First-principles data

Compound, Case, Functional, Remark, Result
amorphous InGaZnO4 with 6.9 OH per nm², "reaction O-H* + O-GaMe2* → (O)2GaMe* + CH4 (later ligand exchange; following O-H* + GaMe3 → O-GaMe2* + CH4; the grafted Ga is bonded to two O of the surface), 1.16 nm² cell", rev-vdW-DF2//r²SCAN+rVV10, not checked against measurements; one patch of a glass that a learned potential made; other bonds change too, "reaction energy ΔEr to the isolated products 0.43 eV; ΔE_rxn (adsorbed products, before desorption) 0.31 eV; ΔE_des of the gaseous product 0.12 eV"
bare W(100), "one impact of a neutral 8 eV He atom, incident along the normal, on a line that passes 0.70 Å from W at the top and 1.64 Å from W 1.5 Å below the top, slab at 0 K, depths below the host's highest atom, negative above it", r²SCAN molecular dynamics, "one trajectory, not a mean", net potential-energy increase ΔEp after 19.8 fs 1.11 eV; net potential-energy increase ΔEp after 23.5 fs 0.90 eV; net potential-energy increase ΔEp after 30.5 fs 0.40 eV; net potential-energy increase ΔEp after 37.4 fs 0.30 eV; net potential-energy increase ΔEp after 40.8 fs 0.26 eV; net potential-energy increase ΔEp after 47.6 fs 0.22 eV
gaseous Ga(C2H5)2(CH3), -, ωB97X-D3(BJ), -, μ 0.09 D
gaseous RhOBr, name: bromooxorhodium, r²SCAN-D4//ωB97X-D3(BJ), "the singlet is spin-contaminated, so the true gap is probably about twice this", S–T gap E_singlet − E_triplet (without ZPVE) 0.21 eV